Calculated properties

## arsenic oxychloride (AsOCl) in No. 14
HSE results
calculated least direct gap: 4.82 eV

## scandium vanadate (ScVO4) in No. 63
r²SCAN+rVV10 results
energy of formation: -3.16 eV per atom

## K2Na4Hg2O5 (potassium sodium mercury oxide) in No. 139
r²SCAN results
density: 4.33 g/cm³
energy above competing phases: 19 meV/atom
cohesive energy: 2.84 eV/atom

## Rb2PtBr4 (rubidium platinum bromide) in No. 123
r²SCAN+rVV10 results
volume: 35.8 Å³ per atom

## AlOI in Pca21
DD-r²SCANH with spin-orbit coupling results
calculated band gap: 3.82 eV

## Si–10% Ge alloy with Ga and Sn concentrations of 10^20.35 and 10^20 cm⁻³ respectively, grown at 900 °C and a hydrogen partial pressure of 10^0 bar
HSE (25% exact exchange in Si, 33% in Ge) defect energies with mass action results
log10 of the holes per cm³: 20.35
supersaturation: 0.344 eV

## rutile magnesium fluoride
Slack's formula on r²SCAN's elastic constants results
lattice thermal conductivity at 300 K by Slack's formula: 12.6 W/(m K)
expt.: thermal conductivity 14.6 W/(m K) (polycrystal, Irtran 1)

## PrCoSi (praseodymium cobalt silicide) in No. 129
r²SCAN results
energy of formation: -0.63 eV per atom